RbGeBr3 in Pna21 was studied in r²SCAN+rVV10, where its average on-site force constant of Rb equals 22 N/m, its average on-site force constant of Ge equals 94 N/m and its average on-site force constant of Br equals 43 N/m.
Within r²SCAN+rVV10, Sr₃CaTe₄ in Cmmm is found to have an average on-site force constant of Sr of 67 N/m, an average on-site force constant of Ca of 53 N/m and an average on-site force constant of Te of 68 N/m.
MgCr₂Te₄ in Fd-3m was studied in r²SCAN+rVV10, where its average on-site force constant of Mg equals 82 N/m, its average on-site force constant of Cr equals 139 N/m and its average on-site force constant of Te equals 110 N/m.
Within r2SCAN, CaAl₂Ge₂O₈ in P-3 is found to have an average on-site force constant of Ca of 108 N/m, an average on-site force constant of Al of 462 N/m, an average on-site force constant of Ge of 628 N/m and an average on-site force constant of O of 299 N/m.
La2CoMnO6 in P21/c was studied in r²SCAN+U, where its average on-site force constant of La equals 170 N/m, its average on-site force constant of Co equals 210 N/m, its average on-site force constant of Mn equals 447 N/m and its average on-site force constant of O equals 164 N/m.
FeNbF₆ in P-1 was studied in r²SCAN+U, where its average on-site force constant of Fe equals 181 N/m, its average on-site force constant of Nb equals 526 N/m and its average on-site force constant of F equals 116 N/m.
Within r2SCAN, Na₄P₃ in Cmcm is found to have an average on-site force constant of Na of 34 N/m and an average on-site force constant of P of 120 N/m.
Within r2SCAN, CdZn₃Se₄ in P-43m is found to have an average on-site force constant of Cd of 100 N/m, an average on-site force constant of Zn of 92 N/m and an average on-site force constant of Se of 132 N/m.